Computed values

1. rhombohedral Ba4RhO6 (R-3c), (10-11) facet, top layer half a plane of Rh, then 2 O, from the bulk band edges: hybrid DFT (HSE06) EA 2.49 eV
2. trigonal FeAl2F9 (P-3m1), (0001) facet, top layer half a plane of F, then Al, from the bulk band edges: r²SCAN+U EA 7.69 eV